[MS0] YAlCO (space group R-3m), under uniaxial strain of -0.8% in the [11-20] direction: harmonic mean of the directional hole effective masses = 0.416 m_0
[AM05] Ca4Zr3TiO12 (space group P4/mmm), at 2 GPa: harmonic mean of the directional hole effective masses = 1.378 m_0
[DFT-PBEsol] Zn2OCl2 (space group Fddd), +1.5% uniaxial strain along [001], other dimensions held (remark: doubtful): harmonic mean of the directional hole effective masses = 1.262 m_0
[DFT-r2SCAN] Cs2CdSnTeSe3 (space group Cm): harmonic mean of the directional hole effective masses = 0.660 m_0
[revTPSS] GaAl4AsSb4 (space group Imm2): harmonic mean of the directional hole effective masses = 0.169 m_0
[optB88-vdW] SrAl2SnO6 (space group R32) (remark: doubtful): harmonic mean of the directional hole effective masses = 2.122 m_0
[DFT-r2SCAN] CsRb3Cd4O2Se4 (space group P1): harmonic mean of the directional hole effective masses = 0.697 m_0
[HLE17] Yb2CN2Cl2 (space group C2/m) (remark: 4f levels left out): harmonic mean of the directional hole effective masses = 1.787 m_0
[DFT (LDA)] InAlS3 (space group P63/mmc): harmonic mean of the directional hole effective masses = 0.764 m_0
[TPSS] NaAgO2 (space group Pmmm): harmonic mean of the directional hole effective masses = 1.933 m_0
[DFT-r2SCAN] calcium hexafluorosilicate (space group R-3) (remark: doubtful): harmonic mean of the directional hole effective masses = 8.483 m_0
[DFT-PBEsol] PbGeSi4N8 (space group I-4): harmonic mean of the directional hole effective masses = 1.425 m_0
[DFT-r2SCAN] In4AlP4Sb (space group Imm2), at p = 4 GPa (remark: doubtful): harmonic mean of the directional hole effective masses = 0.221 m_0
[r2SCAN+D3(BJ)] C6H2Cl2O4 (space group P21/c), biaxial ε∥ = +1%, (001) plane: harmonic mean of the directional hole effective masses = 2.937 m_0, E_strained − E_unstrained = 0.235 meV per atom, mean biaxial stress (tension positive) = 0.244 GPa
[DFT-PBEsol] Sr3PbO4 (space group Pm-3m): harmonic mean of the directional hole effective masses = 0.159 m_0
[r2SCAN+rVV10] Ge4SeTe3 (space group Pm), -0.8% uniaxial strain along [100]: harmonic mean of the directional hole effective masses = 0.122 m_0, E_strained − E_unstrained = 0.294 meV per atom, uniaxial stress σ (positive in tension) = -0.333 GPa